[r2SCAN+rVV10] a bilayer of α-In2Se3-type In2S3 (fourfold side down) on α-In2Se3-type In2S3 (fourfold side up) midway between AcBbA BcCaB and AcBbA CaAbC stacking, sites lettered from the bottom, anions in capitals, doped by two symmetric gates, carriers at 300 K, atoms held fixed (remark: not checked against measurements): electronic free energy relative to AcBbA BcCaB stacking with 3×10¹³ electrons per cm² = 19.96 meV per unit cell